Crystal  Symmetry  System  Functional  Result
C10H7P3  P-1, no. 2  -  r2SCAN+rVV10  E_form 0.16 eV atom⁻¹
BaIn  P-1, no. 2  -  SevenNet-0 (machine-learned potential)  modulus of rigidity (Hill average) 7.82 GPa; VRH Young's modulus 21.22 GPa; Poisson's ratio νH in the Hill approximation 0.356; polycrystalline longitudinal sound velocity 2.576 km/s; S-wave velocity of the polycrystalline material 1.217 km/s; ΘD (elastic) 119.6 K
ScTaPd6  Cmmm, no. 65  -  DFT (PBEsol)  atomic volume 15.1 Å^3/atom
SnZn4SSe4  R3m, no. 160  -  r2SCAN+rVV10  E_form -0.53 eV atom⁻¹
LaAu4Cd3  P4/mmm, no. 123  on the lattice of LaAu4Al3  MS-B86bl  DOS within ~0.2 eV of EF 0.453 states/eV per atom
Ba3SnO4  Pmm2, no. 25  -  DFT (PBEsol)  atomic volume 19.2 Å^3/atom
Pd2PtC2  C2  -4.5% biaxial strain in the (010) plane, other dimensions held  optB88-vdW  calculated energy band gap 0.00 eV
ordered Mg0.25Cd0.5Zn0.25Te  P-42m, no. 111  -  PET-MAD-S 1.6 (machine-learned potential)  frequency of the lowest Γ-point optical mode (negative values denote imaginary frequencies) 40.99 cm-1